Simulation summary

At the GGA-PBEsol level, IrKS2 (space group #160) (+1.5% uniaxial strain along [0001]) (remark: without LO-TO splitting) shows a top zone-centre optical mode of 344 cm-1.
At the HSE06 hybrid DFT level, Cs2ZrCl6 (space group P-3m1) (+1% uniaxial strain along [1-100]) shows an average strain perpendicular to the loading direction of -0.238 %.
According to HSE06+D3(BJ), HfZr2S2Se4 (space group P3m1) (-0.75% biaxial strain in the (0001) plane) has a computed minimum direct band gap of 1.587 eV, an elastic strain energy of 1.300 meV atom⁻¹ and a mean in-plane stress σ_∥ (positive = tensile) of -1.230 GPa.
At the GGA-PBEsol level, SrCaTe2 (space group P4/mmm) (remark: without LO-TO splitting) shows a top zone-centre optical mode of 147 cm-1.
At the HISS level, ordered Ta0.5Nb0.5As0.5P0.5 (space group #44) shows a computed E_g of 0.00 eV.
At the DFT-LDA level, delta-Al3Pd2 shows a volume of 15.4 Å3/atom.
According to TM, Au3Ag (space group P-6m2) has a volume of 17.0 Å3/atom.
At the LAK level, AgPtMg2 (space group #123) (remark: doubtful: it includes the strain energy of another functional's geometry) shows a formation energy from the elements of -0.49 eV/atom.
According to r2SCAN meta-GGA, ordered CaHf0.5Zr1.5Ir2 (space group #21) has an average DOS within approximately ±0.4 eV of the Fermi level of 0.623 states/eV per atom, a highest phonon frequency at q = 0 for the cell used in the calculation of 262.3 cm-1 and an enthalpy of mixing ΔH_mix from the I4/mmm end members CaHf2Ir2 and CaZr2Ir2 of 0.802 meV atom⁻¹.
According to HSE06 hybrid DFT, RbNa2P (space group R-3m) has a mass density of 2.271 g/cc, a mean distance to the closest neighbouring atom of 3.034 Å, an a-axis length of 4.905 Å and a mean distance d_avg of the 6 nearest atoms from the P site of 2.895 Å.
According to r²SCAN+rVV10, NiCrBaAs2 (space group #119) (+2.4% biaxial strain in the (100) plane) (remark: doubtful) has a volume of 21.4 Å3/atom.
According to HSE06 hybrid DFT, Ta2CO (space group #123) has an average DOS within approximately ±0.2 eV of the Fermi level of 0.342 states/eV per atom, an average v_F of 7.779 10⁵ m/s, an elastic stiffness constant C11 of 406.4 GPa, an elastic stiffness constant C12 of 442.6 GPa, an elastic stiffness constant C13 of 98.07 GPa and an elastic stiffness constant C33 of 801.2 GPa.
According to GGA-PBEsol, Fr2Se2S (space group Cmc21) has a formation energy from the elements of -0.75 eV/atom.
At the r2SCAN meta-GGA level, K2PtSe2 (space group Immm) shows a static ε_r of 9.0.
At the HSE06 hybrid DFT level, Ni3In (space group I4/mmm) shows a volume of 12.6 Å3/atom.
According to DFT-LDA, InTa2C (space group #160) (remark: doubtful: it includes the strain energy of another functional's geometry) has a formation energy from the elements of -0.45 eV/atom.
According to r²SCAN+D3(BJ), AuSeO3 (space group P-1) has a formation energy from the elements of -0.35 eV/atom.
According to r2SCAN meta-GGA, SnIn (space group #221) has an a-axis length of 3.783 Å, a mass density of 7.161 g/cc and a mean distance to the closest neighbouring atom of 3.276 Å.
At the DD-r²SCANH level, Hf2TeSe4S2 (space group #5) shows a computed E_g of 2.17 eV.
At the mTASK level, KCO3 (space group #167) shows a computed E_g of 0.00 eV.
According to HSE06 hybrid DFT, PtRh (space group #221) has a volume of 14.6 Å3/atom.
At the SevenNet-0 (machine-learned potential) level, GaZn2Ti3 (space group #123) shows a volume of 15.5 Å3/atom.
According to HISS, B2 GaCo has an average DOS within approximately ±0.2 eV of the Fermi level of 0.246 states/eV per atom and an average v_F of 4.177 10⁵ m/s.
According to r²SCAN+D3(BJ), Zr2N (space group #162) (on the lattice of Zr2O) has a computed E_g of 0.00 eV.
According to GGA-PBEsol, ordered Cs0.5Rb1.5KTlTe2 (space group #6) has a direction-averaged hole mass m_h (harmonic mean) of 7.945 m_0, a polycrystalline shear modulus in the Voigt-Reuss-Hill approximation of 4.02 GPa, a VRH-averaged elastic modulus E of 10.81 GPa, a Poisson's ratio (Voigt–Reuss–Hill average) of 0.345 and a polycrystalline longitudinal elastic wave velocity v_l of 1.998 km s⁻¹.
According to PET-OMat-S (machine-learned potential), TiFeNiAl (space group F-43m) (+3% biaxial strain in the (001) plane) has a lowest Γ-point phonon frequency excluding acoustic modes (imaginary reported as negative) of 187.0 cm-1.
According to r2SCAN meta-GGA, AgAl4LaS8 (space group #160) has a volume of 20.5 Å3/atom.
According to r2SCAN meta-GGA, ordered HfSi0.75Ge0.25 (space group #6) has a computed E_g of 0.00 eV.
At the HSE06 hybrid DFT level, Ag2CuGeS4 (space group I-4) (remark: doubtful: the run may have ended in a false, metastable or unconverged electronic or spin state) shows an average DOS within approximately ±0.2 eV of the Fermi level of 0.623 states/eV per atom.
According to GGA-PBEsol, TiSnS4 (space group P2221) has a lowest Γ-point phonon frequency excluding acoustic modes (imaginary reported as negative) of 43.05 cm-1, an ε_∞ (isotropic average) of 7.145 and a zero-frequency electronic refractive index (directional average) of 2.673.
At the vdW-DF-C09 level, B12SiC (space group R3m) shows a formation energy from the elements of 0.01 eV/atom.
At the r2SCAN meta-GGA level, Pb3GeS4 (space group #38) (on the lattice of Pb3SnS4) shows a mean distance to the closest neighbouring atom of 2.597 Å and an average distance from the Ge site to the atoms in its nearest-neighbour shell of 2.326 Å.